DFT results

r²SCAN+rVV10 run on (12-32) AsIn3S3 surface (space group R3m, no. 160) (remark: perhaps lowered by a distortion) finished: surface energy = 0.34 J/m2
r²SCAN+rVV10 run on Ca3YTi4O12 (space group Pm), (121) surface finished: surface energy = 1.57 J/m2
Boltzmann equation in r²SCAN+rVV10 run on Mg5TeSe4 (space group I-4m2) finished: share of the lattice thermal conductivity that is tunnelling between modes at 300 K by the Boltzmann equation in r2SCAN = 1.00 %, ratio of the best direction's lattice thermal conductivity to the worst's at 300 K by the Boltzmann equation in r2SCAN = 1.81, lattice thermal conductivity in its worst direction at 300 K by the Boltzmann equation in r2SCAN = 7.44 W/(m K), mean width of the phonons, as a share of their frequency, at 300 K by the Boltzmann equation in r2SCAN = 0.70 %, mean lattice thermal conductivity in r2SCAN with dispersion forces at 300 K = 11.5 W/(m K)
r²SCAN run on Fe2CoB2 (space group Cmmm), (111) surface finished: work function = 5.04 eV
r²SCAN run on (10-10) ordered ScSb0.5P0.5 surface (space group P63/mmc, no. 194) finished: work function = 4.60 eV
r²SCAN run on Dy2Hg3 (space group P21/m, no. 11) finished: energy of formation = -0.51 eV/atom
r²SCAN run on AgGa2Sc3 (space group P-3m1, no. 164) finished: net moment = 0.00 μB/atom
HSE06 run on Ag2MnS4Sn (space group I-4, no. 82) finished: calculated least direct gap = 1.80 eV, calculated band gap with spin-orbit coupling = 1.79 eV; vs experiment: Ag2MnS4Sn (monoclinic): band gap = 2.0 eV
r²SCAN run on InS3Sc (space group Cmc21, no. 36) finished: density = 3.53 g/cm³, energy above competing phases = 45 meV/atom, cohesive energy = 4.49 eV/atom
r²SCAN run on O8SnZr3 (space group P-1, no. 2) finished: bulk modulus = 197 GPa
DD-r²SCANH with spin-orbit coupling run on Hg2S3Zn (space group Cmc21, no. 36) finished: excess of the least direct gap over the band gap by DD-r2SCANH = 0.00 eV
vdW-DF-cx run on AsSe6Te2 (space group C2/m, no. 12) finished: density = 5.88 g/cm³, energy above competing phases = 41 meV/atom, states at Fermi level = 0.47 per eV per atom
Meep, on r²SCAN run on Ca4Ni3In16 (space group Pmm2) finished: contrast of the mask's dense lines = 93.5 %, mask's difference in best focus between two pitches = 17.6 nm
HSE06 run on Zn4SeS3 (space group P-43m) finished: calculated least direct gap = 3.03 eV
r²SCAN+rVV10 run on HfPdCuIn (space group F-43m) finished: ratio of the second-greatest to the greatest of the three principal plasma energies = 1, share of sunlight that a flat surface absorbs = 49 %, transmittance of daylight through a film 200 nm thick = 0.00 %, plasmonic quality −ε1/ε2 at 555 nm = 0.00, reflectance at 555 nm = 43 %, contrast of the reflectance between polarisations at 555 nm = 0 points
r²SCAN with the coupling to phonons run on GeMoZr (space group Pnma, no. 62) finished: Sommerfeld coefficient γ in r2SCAN, with any correction for spin-orbit coupling = 3.67 mJ/(mol K²)